{"compound": "Pb2H3Cl", "space_group": "#164", "system": "on the lattice of Pb2H3Br", "method": "HSE06+BSE", "Eb^exc of the direct-exciton ground state [eV]": 0.209, "energy of the first bright exciton [eV]": 2.259, "E_onset (α = 10 μm⁻¹) [eV]": 2.071}
{"compound": "CdHfF6", "space_group": "R-3", "system": "on the lattice of CoHfF6", "method": "HSE06+BSE", "Eb^exc of the direct-exciton ground state [eV]": 2.227, "energy of the first bright exciton [eV]": 6.973, "n at 589 nm including e–h interaction": 1.564}
{"compound": "AgAlGeS4", "space_group": "I-4", "system": "+2% uniaxial strain along [001]", "method": "HSE06+BSE", "Eb^exc of the direct-exciton ground state [eV]": 0.428, "reflectance at 589 nm [%]": 19.76, "n(589 nm)": 2.600}
{"compound": "CS2", "space_group": "#64", "system": "at 4 GPa", "method": "HSE06+BSE", "Eb^exc of the direct-exciton ground state [eV]": 0.782}
{"compound": "Ta2Ag2MgBaO8", "space_group": "#147", "method": "HSE06+BSE", "Eb^exc of the direct-exciton ground state [eV]": 0.670, "n at 589 nm including e–h interaction": 2.081}
{"compound": "SNF3", "space_group": "#62", "method": "HSE06+BSE", "Eb^exc of the direct-exciton ground state [eV]": 3.373, "energy of the first bright exciton [eV]": 3.021, "n at 589 nm including e–h interaction": 1.587}
{"compound": "Te2SeSO8", "space_group": "#8", "system": "+0.5% uniaxial strain along [010]", "method": "G0W0+BSE", "Eb^exc of the direct-exciton ground state [eV]": 0.482, "energy of the first bright exciton [eV]": 4.312, "n at 589 nm including e–h interaction": 2.225}
{"compound": "Al2ClBr5", "space_group": "#6", "method": "G0W0+BSE", "Eb^exc of the direct-exciton ground state [eV]": 1.729, "energy of the first bright exciton [eV]": 5.895, "n at 589 nm including e–h interaction": 1.697}
{"compound": "C6H8Al2O4", "space_group": "#2", "system": "+2% uniaxial strain along [001]", "method": "G0W0+BSE", "Eb^exc of the direct-exciton ground state [eV]": 1.380, "energy of the first bright exciton [eV]": 4.415, "n at 589 nm including e–h interaction": 1.773}
{"compound": "GaAgSe2O8", "space_group": "#12", "system": "+3.6% uniaxial strain along [001]", "method": "HSE06+BSE", "Eb^exc of the direct-exciton ground state [eV]": 0.820, "n at 589 nm including e–h interaction": 1.832}
{"compound": "C6H5FN2", "space_group": "#2", "system": "at 4.5 GPa", "method": "HSE06+BSE", "Eb^exc of the direct-exciton ground state [eV]": 1.456, "energy of the first bright exciton [eV]": 3.254, "n at 589 nm including e–h interaction": 1.995}
{"compound": "PbLa2BaO6", "space_group": "#148", "method": "HSE06+BSE", "remark": "doubtful", "Eb^exc of the direct-exciton ground state [eV]": 1.022, "energy of the first bright exciton [eV]": 3.709, "E_onset (α = 10 μm⁻¹) [eV]": 3.576, "reflectance at 589 nm [%]": 12.71, "n(589 nm)": 2.108}
{"compound": "Na2TiF6", "space_group": "P-31m", "system": "on the lattice of Na2ZrF6", "method": "HSE06+BSE", "Eb^exc of the direct-exciton ground state [eV]": 4.004, "energy of the first bright exciton [eV]": 4.167, "n at 589 nm including e–h interaction": 1.578, "expt.": "unstrained Na2TiF6 (P321): refractive index 1.412 (at 589 nm, least principal value)"}
{"compound": "C6H11NO5", "space_group": "P1", "system": "+1% uniaxial strain along [010]", "method": "HSE06+BSE", "Eb^exc of the direct-exciton ground state [eV]": 3.198, "n at 589 nm including e–h interaction": 1.655}
{"compound": "YF3", "space_group": "#59", "method": "HSE06+BSE", "Eb^exc of the direct-exciton ground state [eV]": 1.311, "energy of the first bright exciton [eV]": 7.926, "n at 589 nm including e–h interaction": 1.673, "expt.": "YF3 (Pnma): refractive index 1.46 (at 2500 nm)"}
{"compound": "Mg2C3", "space_group": "#58", "system": "at 3 GPa", "method": "HSE06+BSE", "Eb^exc of the direct-exciton ground state [eV]": 0.674, "E_onset (α = 10 μm⁻¹) [eV]": 2.918, "reflectance at 589 nm [%]": 19.50, "n(589 nm)": 2.582}